According to DFT (PBEsol), Pd (Im-3m) has a near-Fermi-level density of states (DOS, window half-width ≈ 0.2 eV) of 1.239 states/eV per atom and an avg. Fermi velocity vF of 4.948 10⁵ m/s.
According to DFT (PBEsol), Cr2Mn3Al (P4/mmm) has a near-Fermi-level density of states (DOS, window half-width ≈ 0.2 eV) of 0.707 states/eV per atom.
According to RPA@PBEsol, VHfS4 (I-4) (no spin) (remark: doubtful: it includes the strain energy of another functional's geometry) has a total energy referenced to the ferromagnetically initialised calculation of 133.4 meV per V atom.
At the revTPSS level, trigonal lanthanum scandate (P3m1) (remark: doubtful: it includes the strain energy of another functional's geometry) shows a formation energy of -3.36 eV/atom.
According to PET-OMat-S (machine-learned potential), tetragonal Pu2Pt2Ge (P4/mbm) (remark: not the ground state) has a lowest zone-center optical phonon frequency (negative if imaginary) of 31.07 cm⁻¹.
At the MACE-MPA-0 (machine-learned potential) level, ZnSe (P42/mnm) (-1.5% biaxial strain in the (100) plane) shows an energy difference ΔE with respect to the unstrained lattice of 1.646 meV atom⁻¹ and a mean in-plane stress σ∥ (positive = tensile) of -0.763 GPa.
At the EAM (force field) level, triclinic Co2PdPtNi5 (P-1) (P-1 order with 100% unlike pairs) shows a bulk modulus K of 188 GPa.
At the rev-vdW-DF2 level, orthorhombic VTiTaB3 (Imm2) (on the lattice of VTiTaC3) shows a calculated bandgap of 0.00 eV.